Computed values

| compound | space group | method | remark | result |
|---|---|---|---|---|
| (012̄) triclinic Sc₄Hf₃O₁₂ surface | P1̄, #2 | r2SCAN | - | specific surface energy 1.17 J/m^2 |
| NdMo6O2S6 | R-3 | r2SCAN | 4f moments left out | magnetic moment 0.00 μB per atom |